DFT results

With DFT (LDA), we obtain for Ga2Al2Sb3As [Pm] an energy relative to the composition-weighted average of GaAlSb2 and GaAlAs2 in their R3m forms of 12.37 meV atom⁻¹.

Calculations on Ga2Al2SbAs3 [R3m] with DFT (LDA) (remark: doubtful: it includes the strain energy of another functional's geometry) yield an energy relative to the composition-weighted average of GaAlSb2 and GaAlAs2 in their R3m forms of 26.44 meV atom⁻¹.